According to HISS, an O vacancy near the interface in Hf0.5Zr0.5O2/SiO2/Si(001) (depth 0.9 Å in the amorphous SiO2, from interface 2 (the first interface between SiO2 and Hf0.5Zr0.5O2), site with 1 Si + 1 Zr neighbours) (remark: one site in one model; shallow levels aren't counted; includes a wider rearrangement of the stack) has a single stable charge state over the full range of EF in the Si gap of 2 e.
According to hybrid DFT (HSE06), Ir on Si's site in zinc-blende SiGe (space group F-43m) (an ordered alloy, charge 0, spin 1/2, about C3v symmetry, nucleus: Si with 4 Ge at 2.40 Å, 6.9 Å from the atom with the most spin, mean of 3 alike) (remark: the isotropic part lacks core polarization) has a ²⁹Si principal hyperfine coupling constant (smallest in magnitude) of -2.24 MHz, a middle principal silicon-29 HFC value by magnitude of -2.25 MHz and a silicon-29 hyperfine interaction along the principal axis of strongest coupling of -3.61 MHz.
According to r2SCAN+rVV10//rev-vdW-DF2, the elementary step CH2CHC* + * → CHCHC* + H* on Ni2Al3(10-11) with Al termination (remark: the same calculation in rev-vdW-DF2 missed its lab check) has an activation energy from the adsorbed reactant of 1.16 eV.
According to HISS, a regular Si-O bond near the interface of SiO2 on relaxed Si0.25Ge0.75(001) (0.4 Å into the Si0.25Ge0.75 from interface 1, total charge 0, reaction: Si-O + H2 → Si-H + H-O) (remark: one path at one site in one model; the products have a lower arrangement; not checked against measurements) has an activation energy of the reverse reaction of 1.03 eV and an energy of reaction (final minus initial state) of 1.32 eV.
According to transition-state theory on HSE06//r2SCAN+rVV10 with r2SCAN+rVV10's prefactor, an adsorbed Zn monomer on Si(100)-(2×1) with one Cl at each end of every surface dimer (remark: the same calculation in r2SCAN+rVV10 missed its lab check on barriers) has a single-path hopping rate in the most favorable direction at 25 °C of 290000 s⁻¹, a single-path hopping rate in the most favorable direction at 100 °C of 7.6e+06 s⁻¹, a single-path hopping rate in the most favorable direction at 250 °C of 3.1e+08 s⁻¹ and a single-path hopping rate in the most favorable direction at 400 °C of 2.4e+09 s⁻¹.
According to DFT (r2SCAN), interstitial H near the SiO2/GaN interfaces on both polar faces (1.8 Å into amorphous SiO2 from interface 1, Ga face (0001) of GaN against SiO2, bonded to 1 O at charge +1 and to 1 Si at charge -1) (remark: one site in one model; shallow levels aren't counted; includes a wider rearrangement of the stack; its depth differs with its charge) has a lowest-energy charge state with the Fermi level at the GaN valence band edge of 1 e and a q (EF at GaN CBM) of -1 e.
At the rev-vdW-DF2 level, the band of the antisymmetric C-H stretch of CH3 bonded to N (the lower in wavenumber of 2 such; 7 modes per cell) at the reacting site before the step O-Mo(NMe2)3* → O-MoH(NMe2)2* + MeN=CH2 (earlier: Mo(NMe2)4 binds at O-H and loses NMe2 as HNMe2) on α-cristobalite SiO2(101) slab bearing 4.9 single silanols (≡Si-OH) per square nanometer of surface (in-plane cell area of 1.6 nm²) (remark: not checked against measurements) shows a per-cell infrared absorption intensity for light polarized normal to the surface of 62 km/mol.
According to r2SCAN+rVV10, the reaction TiCl4 → TiCl3* + Cl* (dissociative adsorption) on O-precovered Ru(0001) (0.25 ML, hcp hollows, 2×2 overlayer) (A = 1.01 nm² per surface cell) (remark: not checked against measurements; the product has a lower form) has a reaction energy ΔE, separated reactants → product of -2.67 eV.
At the transition-state theory on RPBE level, an isolated Ir adatom at a close-packed step edge of Ni(100) (remark: the same calculation in r2SCAN+rVV10 missed its lab check on barriers; the adatom is metastable, as it's lower once it enters or rearranges the surface) shows a rate constant k(25 °C) per path for hops along the step's lower edge of 2300 s⁻¹, a rate constant k(100 °C) per path for hops along the step's lower edge of 160000 s⁻¹, a rate constant k(250 °C) per path for hops along the step's lower edge of 1.9e+07 s⁻¹ and a rate constant k(400 °C) per path for hops along the step's lower edge of 2.7e+08 s⁻¹.
According to DFT (r2SCAN), Ge substituted at the Ir position in non-crystalline Ir45Ta55 (avg. over sites) (remark: not checked against measurements; a learned potential made the glass; only 2 sites gave a value; sites were chosen for an easy hop of the host's atom) has a binding energy to a neighboring Ir vacancy (positive = attractive) of 0.14 eV and a vacancy-mediated migration barrier into an adjacent Ir vacancy of 0.64 eV.
According to r2SCAN on HSE06 geometries, a substitutional indium impurity at the gallium site adjacent to a vacancy on the gallium sublattice in wurtzite gallium mononitride (charge -1, spin 1, about Cs symmetry, nucleus: N with 2 Ga at 1.85 Å and 1 In at 2.04 Å, 3.3 Å from the atom with the most spin) has a CQ(¹⁴N) of -1.13 MHz and a net unpaired spin inside the atomic Voronoi polyhedron of 0.150 electrons.
At the DFT (r2SCAN) level, Pd substituted at the Ni position in non-crystalline Ni55W45 (avg. over sites) (remark: not checked against measurements; a learned potential made the glass; some hops end in hardly any well; only 2 sites gave a value; sites were chosen for an easy hop of the host's atom) shows a vacancy-mediated migration barrier into an adjacent Ni vacancy of 0.93 eV.
At the ωB97M-V/C-PCM//B3LYP-D4 level, HF2⁻-induced Si–C bond scission in Si(OH)3–CH3 (low-k OSG cluster model) in aqueous solution (plus 4 explicit H2O, etchant conc. 1 M, proceeding associatively) (remark: this method missed its lab check; the change with temperature is unreliable) shows a base-10 logarithm of the per-bond Eyring rate in s⁻¹ at 80 °C and an etchant concentration of 1 mol L⁻¹ of -11.3.
According to hybrid DFT (HSE06), an O vacancy with added H and Cl near the interface of Si4O5N2 on Si(001) (0.3 Å into the amorphous Si4O5N2 from interface 1) (remark: one site in one model; this method missed its lab check) has an A_iso(29Si) of the atom with the highest spin population, q = +1 of -345.2 MHz.
At the optB88-vdW//rev-vdW-DF2 level, CH3CHCH3 adsorbed on Al/Cu-terminated θ-CuAl2 (101) slab (remark: the same calculation in rev-vdW-DF2 missed its lab check) shows a formation energy relative to CH4(g) and H2(g) of 1.46 eV.
According to r2SCAN+rVV10//rev-vdW-DF2, H transfer from adsorbed HCOOH to adsorbed acac, giving Hacac* + HCOO*, on Pt(111) (Hacac: acetylacetone (enol), acac: acetylacetonate) (remark: not checked against measurements) has a reaction energy with each species adsorbed separately of -0.48 eV.
At the r2SCAN+rVV10 level, a free-standing (010) slab of antipolar orthorhombic (Pbca) HfO2 with 4 cation layers (indexed with a = 10.0 Å, b = 5.2 Å, c = 5.0 Å, no adsorbates) (remark: not checked against measurements; it may have no barrier to the lower form; only metastable) shows a relative energy (vs. this slab's lowest-energy structure found) of 77 meV per cation.
According to HSE06 on r2SCAN geometries, an O atom (bonded to 1 Ga and 3 Zn; 3.67 Å from the defect) at an O vacancy with one H 4.2 Å away (charge -1; as H on metal; the missing O was bonded to 1 In and 3 Zn; the metals nearest to the vacant site are Ga at 1.5 Å, In at 1.8 Å, Zn at 2.5 Å, Zn at 2.6 Å and Zn at 3.3 Å) in amorphous multicomponent oxide with In, Ga and Zn cations in a mole ratio of 1:1:4 (remark: such values missed their lab check; a learned potential made the glass; metals trap two of the electrons, and in HSE06 such forms are almost never as stable as charge +1) has a nuclear quadrupole coupling constant C_Q of ¹⁷O of 4.17 MHz.
At the B3LYP-D4/C-PCM level, the intermediate in the aqueous cleavage of the Si-N bond of Si(OH)3-NHSiH3 (a cluster model of silicon nitride) by HF (no further explicit waters, etchant at 1 mol/L, associative path; at this point: adduct) shows a Si-N bond distance (bond to the leaving group) of 1.982 angstrom, a new Si–F bond length of 1.706 angstrom and an angle between the newly formed bond and the leaving-group bond of 179 degrees.
At the rev-vdW-DF2 level, subsurface interstitial O under the Co/Si-terminated CoSi2(110) surface (1.2 O atoms/nm², most stable site 2.15 to 4.3 Å deep) (remark: this method missed its lab check on pure metals) shows an energy change on absorbing O from H2O(g) and releasing H2(g) (negative if energetically favourable) of 1.16 eV and an energy with respect to surface-adsorbed O of 2.41 eV.
According to r2SCAN with HSE06 band edges, iron at an interstitial site in silicon carbodiimide nitride (space group Aea2) (remark: a lower state may be missing; less sure for a partly filled d or f shell; the carriers may be the host's own; a charge may not be stable; the host's gap may be too narrow) has a trap level Et − Ev (1-/2-) of 4.46 eV and a trap depth Ec − Et (1-/2-) of 1.31 eV.
At the r2SCAN+rVV10 level, the reaction HF(g) → HF(surface, split or whole) on bare TiO2-terminated tetragonal SrTiO3(001) after adsorption of 5.0 HF per nm² (surface area of 1.21 nm² per cell) (remark: not checked against measurements; a rebuilt layer, which a real surface needn't reach) shows an average reaction energy from zero to this coverage of -2.01 eV and an average reaction energy from 2.5 per nm² to this coverage of -2.00 eV.
According to DFT (r2SCAN), a substitutional cobalt impurity at the zinc site in cubic zinc(II) sulfide (ground-state configuration in each charge state) (remark: not checked against measurements) has a trap level Et − Ev (0/1-) of 2.31 eV, a pressure coefficient of the (0/-1) transition level relative to the valence band maximum of -16 meV/GPa and a shift per unit pressure of the (0/-1) trap depth measured from the conduction band edge, EC − ET of 75 meV/GPa.
According to HSE06 on r2SCAN+rVV10 geometries, Ruddlesden-Popper Sr5Ti4O13 with 2 La for Sr and 2 Sc for Ti in 2 formula units (lowest arrangement found, stress-free, space group P-1) (remark: not checked against measurements) has a calculated energy band gap of 3.57 eV.
At the DFT (r2SCAN) level, an O atom (bonded to 3 Ga at 1.88 to 1.92 Å) in amorphous indium gallium oxide with an atomic In:Ga ratio of 1:2 (quenched, defect-free, sample ID 4) (remark: such values missed their lab check; a learned potential made the glass) shows a nuclear quadrupole coupling constant C_Q of ¹⁷O of 5.02 MHz and an asymmetry parameter of the nuclear quadrupole interaction of 0.34.
At the DFT (r2SCAN) level, F at a vacancy trap on the Mo sublattice of moly disilicide (space group I4/mmm) (F adjacent to 1 Si, relative to the defect-free crystal and gas-phase F2, pure Mo as reservoir for the removed Mo) (remark: not checked against measurements; vacancy energies converge slowly with the cell's size in this crystal) shows a solution energy E_sol excluding zero-point energy of 2.05 eV and a ZPE-corrected solution energy of 2.08 eV.
According to HSE06-D3(BJ)//r2SCAN+rVV10, a neutral S atom on Si's site in Cl-terminated Si(110) (A = 1.25 nm² per surface cell) (remark: r2SCAN+rVV10 missed its lab check; includes a rearrangement of the surface; includes the strain of a crowded layer; its electronic state is in doubt) has an energy change on moving the atom from the sixth layer to the second layer of -0.15 eV, a segregation energy from layer 6 to layer 4, negative if favorable of 0.00 eV and a sixth-to-top-layer segregation energy, site Cl evolved as ½ Cl2 (negative = favourable) of -0.41 eV.
According to PBEsol on r2SCAN geometries, Ca migration by the vacancy mechanism in RuTi (space group Pm-3m) (starting from Ca on Ru's site and a vacancy of Ru, whose lowest pair has Ca moved to Ti's site) (remark: not checked against measurements; a structure wasn't relaxed in its final electronic state; may not be converged with the cell's size; the host rearranges differently round the pair and the lone vacancy) has an impurity–vacancy binding energy (positive if attractive) of 0.22 eV.
At the r2SCAN ΔSCF level, an added O atom (bonded to 1 Al at 1.84 Å and 4 Ti at 2.03 to 2.08 Å; 4.0 Å into the electrode from the electrode's outer plane) at interstitial O (4.0 Å into the electrode from the electrode's outer plane) in a stack of amorphous HfO2 capacitor with Ti3AlC(001) electrodes (remark: atoms' shifts narrowly missed their lab check; one small model of the interface; the stack's own moments are left out) shows a Fermi-level-referenced O 1s binding energy (calibrated with one measured line) of 531.62 eV.
At the hybrid DFT (HSE06) level, interstitial hydrogen near the interface of an Al2O3 layer on In-terminated InP(001) (1.5 Å into the InP from interface 2, the lower cation-terminated (001) face of InP against Al2O3, bonded to 1 P at charge +1, bonded to 2 In at charge -1) (remark: one site in one model) shows a total spin magnetic moment (q = 0) of 1 μB, a nearest-neighbor distance of the H atom, to P, charge state 0 of 1.415 angstrom, a net atomic charge on the H atom from IAO population analysis, charge state 0 of 0.01 e and a maximum Hirshfeld spin moment on a single atom (In), charge state 0 of 0.31 μB.
At the PBEsol ΔSCF on HSE06 geometries level, a Si atom (bonded to 3 O at 1.61 to 1.65 Å and 1 Si at 2.43 Å; 1.3 Å from the defect's centre; 5.3 Å into the amorphous SiO2 from the other interface) at an O vacancy (charge 0; 5.2 Å into the amorphous SiO2 from the interface) in a stack of SiO2 on the Si3N4 substrate (remark: atoms' shifts narrowly missed their lab check; one small model of the interface; the frozen core made Si's shifts 12% too large in test molecules) shows a change in the same atom's Si 2p binding energy on introducing the defect of -0.52 eV, a contribution of initial-state effects to the silicon 2p XPS shift compared with the same atom without the defect of -0.06 eV and a Si 2p ΔBE, final-state part (with defect minus without, same atom) of -0.46 eV.
At the rev-vdW-DF2 level, CH2CH adsorbed on the Al/Ru-terminated RuAl(110) surface (remark: this method missed its lab check; some starts fell apart, so it may be short-lived) shows a formation energy relative to CH4(g) and H2(g) of 1.44 eV.